Computed values

compound	case	theory	remark	smallest bonded Ni–Si distance [Å]	length of the longest nickel–silicon bond [Å]	interatomic distance of the Ni-Zr bond (substrate to adsorbate) [Å]
bare NiSi(010), in the setting Pnma, whose b is the shortest axis	surface Ni atom (bonded to 4 Si, and to Zr of the adsorbate; 0.1 Å below the adsorbate-free surface's top heavy atom) beside intact adsorbed Zr(NMe2)4, coverage 0.44 per nm²	r²SCAN+rVV10	the thin slab distorts; the surface is metastable, as it has a lower form; partly dissociated, with a bond stretched by over 18%	2.21	2.36	2.98